Calculated properties

DFT (r2SCAN) gives Y4Sc2C3S3 in C2/c a shear modulus of 79.6 GPa, a modulus of elasticity of 194 GPa, a Poisson's ratio σ of 0.22, a ρ of 4.45 g/cm³, a modulus of hydrostatic compression of 115 GPa and an elastic anisotropy (universal index) of 0.04.
DFT (r2SCAN) predicts that CaCu4P2 in P42/mnm has a shear modulus of 61.6 GPa, a modulus of elasticity of 157 GPa, a Poisson's ratio σ of 0.27, a ρ of 5.96 g/cm³, a modulus of hydrostatic compression of 115 GPa and an elastic anisotropy (universal index) of 0.04.
DFT (r2SCAN) predicts that LaPd4Sn2 in I4/mcm has a shear modulus of 24.1 GPa, a modulus of elasticity of 67.8 GPa, a Poisson's ratio σ of 0.41, a ρ of 9.51 g/cm³, a modulus of hydrostatic compression of 123 GPa and an elastic anisotropy (universal index) of 1.1.
DFT (r2SCAN) predicts that LaPt2GaSi in P4/nmm has a shear modulus of 40.7 GPa, a modulus of elasticity of 111 GPa, a Poisson's ratio σ of 0.37, a ρ of 11 g/cm³, a modulus of hydrostatic compression of 142 GPa and an elastic anisotropy (universal index) of 1.8.
DFT (r2SCAN) predicts that Sc3Mn2PdGe3 in Amm2 has a shear modulus of 65.8 GPa, a modulus of elasticity of 163 GPa, a Poisson's ratio σ of 0.24, a ρ of 6.08 g/cm³, a modulus of hydrostatic compression of 103 GPa and an elastic anisotropy (universal index) of 0.23.
DFT (r2SCAN) gives HfTi2Zn3 in P4/mmm a shear modulus of 56.2 GPa, a modulus of elasticity of 146 GPa, a Poisson's ratio σ of 0.30, a ρ of 8.12 g/cm³, a modulus of hydrostatic compression of 119 GPa and an elastic anisotropy (universal index) of 3.1.
DFT (r2SCAN) gives Cs2MgFe(CN)6 in Fm-3m a shear modulus of 17.7 GPa, a modulus of elasticity of 48.0 GPa, a Poisson's ratio σ of 0.35, a ρ of 2.98 g/cm³, a modulus of hydrostatic compression of 54.8 GPa and an elastic anisotropy (universal index) of 5.7.
DFT (r2SCAN) predicts that Ca2Co2GeN in Immm has a shear modulus of 41.5 GPa, a modulus of elasticity of 107 GPa, a Poisson's ratio σ of 0.29, a ρ of 4.57 g/cm³, a modulus of hydrostatic compression of 77.5 GPa and an elastic anisotropy (universal index) of 2.2.
DFT (r2SCAN) gives KHf2(PO4)3 in R-3c a shear modulus of 53.5 GPa, a modulus of elasticity of 141 GPa, a Poisson's ratio σ of 0.32, a ρ of 4.30 g/cm³, a modulus of hydrostatic compression of 129 GPa and an elastic anisotropy (universal index) of 0.69. When it is measured, the density is 4.39 g/cm³ (single crystal, X-ray density, X-ray diffraction).
DFT (r2SCAN) predicts that YAlO3 in Imma has a shear modulus of 107 GPa, a modulus of elasticity of 274 GPa, a Poisson's ratio σ of 0.28, a ρ of 5.38 g/cm³, a modulus of hydrostatic compression of 205 GPa and an elastic anisotropy (universal index) of 0.55. Experiment gives YAlO3 (Pnma) a bulk modulus of 192 GPa. Experiment gives YAlO3 (orthorhombic perovskite, Pnma) a density of 5.35 g/cm³.
DFT (r2SCAN) gives TiSn2O6 in P4_2/mnm a shear modulus of 104 GPa, a modulus of elasticity of 270 GPa, a Poisson's ratio σ of 0.29, a ρ of 6.10 g/cm³, a modulus of hydrostatic compression of 213 GPa and an elastic anisotropy (universal index) of 1.5.
DFT (r2SCAN) predicts that Ta7Ir6 in R-3m has a shear modulus of 135 GPa, a modulus of elasticity of 351 GPa, a Poisson's ratio σ of 0.29, a ρ of 18.8 g/cm³, a modulus of hydrostatic compression of 284 GPa and an elastic anisotropy (universal index) of 0.30.